Q: What does harmonic transition-state theory on optB88-vdW//rev-vdW-DF2 give for the reaction Ti(N(CH3)2)(NH3)* → Ti(HN(CH3)2)(NH2)* on N/Ti-terminated TiN(100) (remark: the same calculation in rev-vdW-DF2 missed its lab check on barriers)?
A: The log10 of the forward rate constant in s⁻¹ (200 °C) is 2.2, the log10 of the forward rate constant in s⁻¹ (300 °C) is 4.2, the log10 of the forward rate constant in s⁻¹ (400 °C) is 5.6 and the log10 of the backward rate constant in s⁻¹ (300 °C) is 3.8.

Task: estimate the B2GP-PLYP-D3(BJ)//ωB97X-D3(BJ) result for the gas-phase dissociative ionization e⁻ + HfI(NMe2) → HfI⁺ + NMe2 + 2 e⁻ (remark: not checked against measurements).
Answer: thermochemical threshold energy at 0 K 11.07 eV

Task: estimate the HSE06 result for polar orthorhombic ZrO2 whose cation sites are 6.25% Al and 3.12% Ge, with 1.56% of the O sites vacant to compensate (zero stress, one Zr29Al2GeO63 special quasirandom structure (SQS)) (remark: not checked against measurements; the polar phase is strongly distorted).
Answer: theoretical band gap (counting any defect levels) 5.25 eV

Q: What does rev-vdW-DF2 give for CH3NH* → CH2NH* + H* on the Si-terminated TaSi2(10-12) surface (remark: not checked against measurements; the surface itself rearranges)?
A: The reaction energy (each species adsorbed separately) is 0.39 eV.

Task: estimate the rev-vdW-DF2 result for the reaction Ru(tmm)* → Ru(CH2C(CH)CH2)* + H* on Ru(10-11) (tmm: trimethylenemethane) (remark: this method puts whole depositions too far uphill).
Answer: reaction energy (each species adsorbed separately) -0.27 eV

Q: What does r2SCAN+rVV10 give for the band of the Si-Si stretch of SiH bonded to two Cl and Si (mixed with the motion of the slab's own bonds; symmetric Si-Cl stretch of Cl bonded to Si; one mode per cell) at the reacting site after the step SiH2Cl2(g) → SiHCl2* + H* (at two neighbouring top atoms (bare Si and bare Si)) on otherwise H-covered Si(111) (1.2 nm² cell) (remark: the product may have lower forms)?
A: The mean length of the stretching bonds is 2.338 Å and the Cartesian force constant between the bond's two atoms (along the bond) is 9.1 eV/Å².

Q: What does PBE0-D3(BJ)//ωB97X-D3(BJ) give for the gas-phase dissociation HfCl2(OtBu) → HfCl2 + OtBu (remark: not checked against measurements)?
A: The bond dissociation energy at 0 K is 5.35 eV.

Q: What does PBE0-D3(BJ)//ωB97X-D3(BJ) give for the removal of one chlorine atom from an isolated WO2Cl molecule to leave WO2 (remark: not checked against measurements)?
A: The bond dissociation energy at 0 K is 4.89 eV.

Task: estimate the r2SCAN result for an O atom (bonded to 3 Ga; 2.68 Å from the defect) (the higher in coupling of 2 such) at an O vacancy holding one H (charge -1; as H on metal; the missing O was bonded to 3 Ga; nearest metals Ga at 1.6 Å, Ga at 1.6 Å, Ga at 2.1 Å, Ga at 3.3 Å and Ga at 3.4 Å) in amorphous Ga2O3 (remark: such values missed their lab check; a learned potential made the glass; metals trap two of the electrons, and in HSE06 such forms are almost never as stable as charge +1).
Answer: quadrupole coupling C_Q of ¹⁷O 6.69 MHz and field-gradient asymmetry η 0.30

Q: What does ωB97X-D3(BJ) give for gaseous TiCp(NH2)⁻ (doublet, anion of: amido(cyclopentadienyl)titanium) (remark: a ground state's spin is unsure; more diffuse functions might bind the anion more; the ion is at best metastable)?
A: The Hirshfeld charge on the Ti atom is -0.19 e, the Hirshfeld charge on the cyclopentadienyl ligand is -0.44 e, the Hirshfeld charge on the amido ligand is -0.36 e, the Hirshfeld spin population on the Ti atom is 1.05, the Hirshfeld spin population on the cyclopentadienyl ligand is 0.01 and the Hirshfeld spin population on the amido ligand is -0.05.

Task: estimate the HSE06 + transition-state theory with a kT/h prefactor result for three-coordinated Si defect (2 × N, 1 × O neighbors) near the interface of Si(001) with Si2N2O (3.4 Å into the amorphous Si2N2O from interface 2, total charge 0, reaction: Si-H + HF → Si-F + H2) (remark: one path at one site in one model; the reactants have a lower arrangement; not checked against measurements).
Answer: log10 of the zero-point-corrected forward rate per second (at 125 °C) -4.8 and log10 of the zero-point-corrected forward rate per second (at 400 °C) 2.7

Q: What does HSE06 give for a Tc substitutional on Hf in monoclinic HfO$_2$ in P2$_1$/c, no. 14 (spin state with total moment 1 μB for defect charge -2 and 0 μB for defect charge -3) (remark: one charge is never the lowest (negative U); a lower electronic state was found; the carrier changes its orbital on the way; one vibration describes it poorly; such barriers missed their lab check, and real ones can be far lower)?
A: The classical capture barrier from the configuration-coordinate curves (electron capture at charge -2) is 0.31 eV and the Marcus capture barrier (electron capture at charge -2) is 0.18 eV.

Q: What does harmonic transition-state theory on RPBE//rev-vdW-DF2 give for the reaction Al(CH3CH(CH2)CH3)2(Cp)* → Al(CH3CH(CH2)CH3)2* + (Cp)* on Al-terminated Al3Ta(110) (remark: the barrier may be too low, as DFT didn't follow the whole path; the reactant is unbound in this method, so this means little)?
A: The log10 of the forward rate constant in s⁻¹ (200 °C) is 12.4, the log10 of the forward rate constant in s⁻¹ (300 °C) is 12.4 and the log10 of the forward rate constant in s⁻¹ (400 °C) is 12.5.

Q: What does HSE06 give for a B_{O} center in cubic Sc2O3 (remark: the host's gap may be too narrow)?
A: The transition level above valence band (+3/+2) is 3.95 eV, the transition level below conduction band (+3/+2) is 1.76 eV, the transition level above valence band (0/-1) is 4.28 eV, the transition level below conduction band (0/-1) is 1.43 eV, the transition level above valence band (-1/-3) is 5.30 eV and the transition level below conduction band (-1/-3) is 0.41 eV.

Task: estimate the r2SCAN+rVV10 result for the reaction O-H* + NbF5 → O-NbF4* + HF (first ligand exchange) on α-cristobalite SiO2(101) with a single-silanol density of 4.9 nm⁻² (simulation cell of area 1.63 nm²).
Answer: zero-point correction to the activation barrier (from the adsorbed state) -0.03 eV, zero-point correction to the transition-state energy (relative to the separated reactants) 0.01 eV, zero-point correction to the adsorption energy before reaction 0.04 eV and zero-point correction to the reaction energy (from the separated reactants to the separated products) -0.08 eV

Q: What does a collision-limit estimate on CCSD(T)//PBE0-D3(BJ) give for the gas-phase reaction CdH → Cd + H (remark: not checked against measurements)?
A: The log10 of an upper bound on the high-pressure rate constant in s⁻¹ (200 °C) is 6.9, the log10 of an upper bound on the high-pressure rate constant in s⁻¹ (300 °C) is 8.2 and the log10 of an upper bound on the high-pressure rate constant in s⁻¹ (400 °C) is 9.1.

Task: estimate the r2SCAN+rVV10//PBE0-D3(BJ) result for the gas-phase reaction Al(C2H5)2(dmap) → Al(CH3N(CH3)CHCH(CH3)O)(C2H5) + C2H6 (dmap: 1-dimethylamino-2-propoxide) (remark: the same calculation in ωB97M-V missed its lab check on main-group barriers).
Answer: activation enthalpy at 298 K (one step) 232.3 kJ/mol

Q: What does ωB97M(2)//PBE0-D3(BJ) give for the gas-phase reaction InCp3 + H2O → InCp2(OH) + CpH (remark: not checked against measurements)?
A: The reaction enthalpy at 298 K is 21.2 kJ/mol.

Task: estimate the RPBE result for the C54 TiSi2(001) / 7 atomic planes of N-terminated rock-salt TiN(111) / hcp Ru(0001) junction (bottom layer first, surface-cell ratio 3:7:9, strain ≤ 2.7%, close-packed rows twisted 18° at the lower interface and 19° at the upper, axes ordered a < b < c) (remark: the same calculation in r2SCAN missed its lab check; an idealized interface).
Answer: work of adhesion (between the lower TiSi2 and the TiN) 2.09 J/m² and work of adhesion (between the TiN and the upper Ru) 1.90 J/m²

Task: estimate the PBE0-D3(BJ) on r2SCAN+rVV10 geometries result for the reaction Al-O + H2O → Al-OH + H-O of one molecule with one Al-O bond in non-crystalline Al2SiO5 (lowest value found among bonds of this type) (remark: the same calculation in r2SCAN+rVV10 missed its lab check on reaction energies; a learned potential made the glass; the search is unsure in glasses with a metal; the attacked bond doesn't fully break).
Answer: reaction energy (from the free gas and the empty glass, negative if favourable) -1.74 eV

Task: estimate the rev-vdW-DF2//r2SCAN+rVV10 result for the reaction O-H* + MoO2Cl2 → O-MoO2Cl* + HCl at a full inhibitor layer of CF3COOH (bound by CF3COOH + OH* → C2O2F3* + H2O; 3.6 per nm²), less one molecule per cell, on amorphous Al2O3 with 7.2 OH per nm² (1.11 nm² cell) (remark: not checked against measurements; one patch of a glass that a learned potential made; the slab has a lower form).
Answer: transition-state energy (relative to the separated reactants) -0.03 eV, activation barrier (from the adsorbed state) 0.89 eV, reaction energy (from the separated reactants to the adsorbed products) -0.37 eV and reaction energy (from the separated reactants to the separated products) -0.03 eV

Q: What does rev-vdW-DF2 on r2SCAN+rVV10 geometries give for one NO molecule in non-crystalline silicon oxycarbide containing 9 atom % C but no H (simulation cell Si42C10O64) (lowest-energy solute site in one amorphous cell, centred 3.12 Å from the nearest atom of the solute-free host, minimum solute–host separation r(N–O) = 2.96 Å) (remark: not checked against measurements; the glass is a bond-switching model; the search can miss sites where the gas takes an electron or reacts)?
A: The solution energy (from the free gas, negative if bound) is -0.30 eV.

Task: estimate the DD-r2SCAN result for Mg on Zn's site next to a vacancy of O in InGaZnO4 in P2/m (with its cations ordered, on the O site with 3 In + 1 Zn neighbours at a mean 2.12 Å, net spin 0 μB at charge +2 and 1 μB at charge +1) (remark: one charge is never the lowest (negative U); the pair isn't bound at some charges; such barriers missed their lab check, and real ones can be far lower).
Answer: classical capture barrier from the configuration-coordinate curves (hole capture at charge +1) 1.17 eV

Q: What does scalar-relativistic r2SCAN give for a two-atom system of uncharged Br and Lu in free space (lowest-energy state found, classical scattering from the repulsive branch, Br incident on Lu at rest, as a function of laboratory energy) (remark: not checked against measurements)?
A: The nuclear stopping cross section (at 146 eV) is 308 eV Å², the nuclear stopping cross section (at 437 eV) is 581 eV Å², the nuclear stopping cross section (at 1457 eV) is 1080 eV Å² and the nuclear stopping cross section (at 4370 eV) is 1810 eV Å².